{"compound": "amorphous In-Ga-Zn oxide (In:Ga:Zn = 4:1:1)", "system": "In atom (neighbours O at 2.03, 2.09, 2.10, 2.20 and 2.27 Å; nearest metal Zn at 3.08 Å; 2.49 Å from the defect) at interstitial H (charge +1; as a hydroxyl; nearest metals In at 2.5 Å, In at 2.5 Å, In at 2.8 Å, In at 3.0 Å and In at 3.3 Å)", "method": "HSE06 ΔSCF on r2SCAN geometries", "remark": "not checked against measurements; a learned potential made the glass; without the cell's charged background, about 0.2 eV higher per unit of positive charge", "core-electron binding energy shift ΔCEBE of In 3d from the In mean in the defect-free film [eV]": 0.32}
{"compound": "indium gallium oxide (amorphous, 2 In per 1 Ga)", "system": "In atom (with a share of the trapped electrons; neighbours O at 2.16, 2.19, 2.20 and 2.30 Å; nearest metal In at 2.77 Å; 4.82 Å from the defect) at interstitial H (charge -1; as a hydroxyl; nearest metals In at 2.4 Å, In at 2.5 Å, In at 2.5 Å, In at 2.6 Å and Ga at 3.0 Å)", "method": "LAK ΔSCF on r2SCAN geometries", "remark": "not checked against measurements; a learned potential made the glass; metals trap two of the electrons, and in HSE06 such forms are almost never as stable as charge +1; includes a lasting rearrangement of the glass; without the cell's charged background, about 0.2 eV higher per unit of positive charge", "core-electron binding energy shift ΔCEBE of In 3d from the In mean in the defect-free film [eV]": -0.18}
{"compound": "indium zinc oxide (amorphous, 1 In per 5 Zn)", "system": "In atom (neighbours O at 2.09, 2.12, 2.16, 2.24, 2.35 and 2.44 Å; nearest metal Zn at 3.07 Å), quenched, defect-free, sample ID 6", "method": "r2SCAN ΔSCF", "remark": "not checked against measurements; a learned potential made the glass", "core-electron binding energy shift ΔCEBE of In 3d from the In mean in the defect-free film [eV]": -0.02}
{"compound": "amorphous Al₂O₃ film on amorphous InGaZnO₄", "system": "In atom (bonded to 5 O at 2.07 to 2.37 Å and 1 N at 2.29 Å; bonded to the added N; 0.5 Å into the amorphous Al2O3 from the interface) at an O vacancy with added N (charge +5; 1.8 Å into the amorphous Al2O3 from the interface) in a stack", "method": "r2SCAN ΔSCF on HSE06 geometries", "remark": "atoms' shifts narrowly missed their lab check; one small model of the interface; includes a wider rearrangement of the stack; an unsure alignment; atoms move off their sites", "In 3d CLS vs. the same atom with the defect absent [eV]": 1.20}
{"compound": "germanium-I", "system": "substitutional Bi dopant neighboring a substitutional In dopant, at the measured lattice, charge 0, atom: In with 3 Ge at 2.53 to 2.54 Å and 1 Bi at 2.81 Å, part of the defect", "method": "HSE06 ΔSCF on r2SCAN geometries", "remark": "such values missed their lab check, which had only other elements; one k-point can split like atoms by about 0.3 eV", "In 3d XPS chemical shift vs. In on the Ge site (q = -1) [eV]": 0.47}
{"compound": "amorphous In-Zn oxide (In:Zn = 2:1)", "system": "In atom (with a share of the trapped electrons; neighbours O at 2.18, 2.19, 2.24 and 2.33 Å; nearest metal In at 3.14 Å; 2.86 Å from the defect) at interstitial H (charge -1; as a hydroxyl; nearest metals Zn at 2.3 Å, In at 2.5 Å, In at 2.7 Å, In at 2.8 Å and In at 2.9 Å)", "method": "r2SCAN ΔSCF", "remark": "not checked against measurements; a learned potential made the glass; it may ionize in a larger cell; metals trap two of the electrons, and in HSE06 such forms are almost never as stable as charge +1; without the cell's charged background, about 0.2 eV higher per unit of positive charge", "core-electron binding energy shift ΔCEBE of In 3d from the In mean in the defect-free film [eV]": -0.13}
{"compound": "a-In–Ga–Zn–O with cation ratio In:Ga:Zn = 10:1:1", "system": "metal with a share of the trapped electrons at interstitial H (charge -1; with two electrons trapped on metals)", "method": "LAK ΔSCF on r2SCAN geometries", "remark": "not checked against measurements; a learned potential made the glass; without the cell's charged background, about 0.2 eV higher per unit of positive charge; most sites may ionize in a larger cell; some sites aren't minima in HSE06; most sites include a lasting rearrangement of the glass; most sites are probably less stable than at charge +1", "ΔEB(In 3d) relative to the In average in the defect-free film (mean of 43 sites where the atom is In) [eV]": -0.34, "In 3d binding energy minus its mean value in the defect-free film (minimum over 43 In sites) [eV]": -1.01, "Eb(In 3d, highest of 43 In sites) − Eb(In 3d, defect-free film mean) [eV]": 0.00, "mean shift in In 3d core-electron binding energy (ΔCEBE) across the 9 sites whose first coordination shell is 3 O, measured from the In average in the defect-free film [eV]": -0.41, "mean shift in In 3d core-electron binding energy (ΔCEBE) across the 27 sites whose first coordination shell is 4 O, measured from the In average in the defect-free film [eV]": -0.30, "mean shift in In 3d core-electron binding energy (ΔCEBE) across the 7 sites whose first coordination shell is 5 O, measured from the In average in the defect-free film [eV]": -0.41}
{"compound": "a-In–Ga–Zn–O with cation ratio In:Ga:Zn = 3:1:2", "system": "In atom (with a share of the trapped electrons; neighbours O at 2.20, 2.26, 2.28, 2.40 and 2.59 Å; nearest metal In at 2.90 Å; 2.02 Å from the defect) at an O vacancy (charge 0; the missing O was bonded to 4 In; nearest metals In at 2.0 Å, In at 2.1 Å, In at 2.2 Å, In at 2.6 Å and Ga at 3.5 Å)", "method": "HSE06 ΔSCF on r2SCAN geometries", "remark": "not checked against measurements; a learned potential made the glass; includes a lasting rearrangement of the glass", "core-electron binding energy shift ΔCEBE of In 3d from the In mean in the defect-free film [eV]": -0.27}